At the r2SCAN + SOC level, electrons in Al3O3N (space group R-3m) shows a S at carrier concentration 1e+18 cm⁻³ and T = 300 K of -371 μV K⁻¹, a S at carrier concentration 1e+19 cm⁻³ and T = 300 K of -184 μV K⁻¹ and a S at carrier concentration 1e+20 cm⁻³ and T = 300 K of -54 μV K⁻¹.
At the r2SCAN level, rhombohedral magnesium sulphide (space group R3m) (at T = 300 K) shows a frequency at 50% cumulative lattice thermal conductivity of 92 1/cm and a frequency at 90% cumulative lattice thermal conductivity of 177 1/cm.
At the r2SCAN+rVV10 level, monoclinic Ba4 I2 Se1 Te1 (space group P2/m) shows an average phonon frequency of the Ba atoms of 80 1/cm, an average phonon frequency of the Te atoms of 96 1/cm, an average phonon frequency of the Se atoms of 112 1/cm and an average phonon frequency of the I atoms of 75 1/cm.
According to r2SCAN, monoclinic Ge1 N2 O1 Si1 (space group P2_1) (at T = 300 K) has a frequency at 50% cumulative lattice thermal conductivity of 76 1/cm and a frequency at 90% cumulative lattice thermal conductivity of 166 1/cm.
According to r2SCAN+U, tetragonal Ca1 F6 Mn2 (space group P4_2/mnm) (at T = 300 K) has a cubic-to-harmonic force ratio in percent at classical thermal displacements of 25, a 4ph percentage of the scattering rate of heat-carrying modes of 20 and a percentage contribution of tunneling to thermal conductivity of 17.
At the r2SCAN level, monoclinic Nb6C5 (space group C2/m) shows a percent change in lattice parameter a per 1% change in volume of 0.35, a percentage b-axis strain at 1% volumetric strain of 0.33 and a percent c-axis strain at 1% volumetric strain of 0.33.
At the r2SCAN level, orthorhombic S4 Y2 Zn1 (space group Pnma) shows an Y a-axis RMS displacement at 298 K of 0.096 Å, a r.m.s. amplitude of vibration of yttrium parallel to the b axis at 298 K of 0.092 Å, an rms displacement of Y along c at 298 K of 0.099 Å, a Zn a-axis RMS displacement at 298 K of 0.123 Å, a r.m.s. amplitude of vibration of zinc parallel to the b axis at 298 K of 0.122 Å and an rms displacement of Zn along c at 298 K of 0.088 Å.
At the r2SCAN level, hexagonal Be2 Cr1 (space group P6_3/mmc) (at T = 600 K) shows a cubic-to-harmonic force ratio in percent at classical thermal displacements of 16, a 4ph percentage of the scattering rate of heat-carrying modes of 4 and a percentage contribution of tunneling to thermal conductivity of 2.